Computed values

Compound & Symmetry & System & Functional & Lowest optical phonon at the zone centre (negative if imaginary) [cm⁻¹] \\
\hline
CdZnSSe & P3m1, no. 156 & in the HgZnSSe lattice & DFT (PBEsol) & 45.97 \\